Computed values

When perovskite SrTiO3 with 4 Sr replaced by Ba in a supercell of 8 formula units (one quasi-random cell, (001) film at 0% biaxial strain, space group Cc, pseudocubic axes a ≤ b, single domain at 0 K and fixed strain) is calculated with GGA-PBEsol (remark: the same calculation in r2SCAN+rVV10 missed its lab check; functionals disagree over twofold along one direction; for one orientation of the dopants; the cell is polar, so this may be a frozen ferroelectric's response; omits the quantum motion that keeps real SrTiO3 non-polar), the lowest principal value of the static dielectric constant κ is 64.1, the intermediate principal component of the diagonalized static dielectric tensor is 134 and the largest principal zero-frequency dielectric constant is 143.

When a Fe interstitial in alpha-quartz SiO2 (net spin 3 μB at charge +1 and 4 μB at charge 0, in a metastable form at charge 0) is calculated with DD-r2SCAN, the (1+/0) defect level above the top of the valence band is 8.68 eV and the (1+/0) defect level below the bottom of the conduction band is 1.90 eV.

When the band of the rock of SiH3 bonded to Si (2 modes per cell) at the reacting site after the step Si2H6(g) → Si2H5* + H* (at an adatom and the nearest rest atom (bare Si and bare Si)) on clean Si(111)-2×2 with adatoms (1.5 nm² cell) is calculated with GGA-PBEsol (remark: not checked against measurements; the product may have lower forms; rough, from few k-points), the IIR per cell (in-plane, x + y) is 18 km/mol.

When an O atom (bonded to 3 Ga; 3.39 Å from the defect) at an O vacancy (charge +2; the missing O was bonded to 3 Ga; nearest metals Ga at 2.1 Å, Ga at 2.4 Å, Ga at 3.0 Å, Ga at 3.2 Å and Ga at 3.5 Å) in amorphous form of Ga2O3 is calculated with r²SCAN (remark: not checked against measurements; a learned potential made the glass; the structure isn't a minimum in HSE06; includes a lasting rearrangement of the glass; without the cell's charged background, about 0.2 eV higher per unit of positive charge; with the core hole its sign may differ), the O 1s binding energy shift in the initial-state approximation, relative to the O mean in the pristine film is 0.23 eV and the O 1s binding energy shift without final-state effects, relative to the same atom in the absence of the defect is -0.02 eV.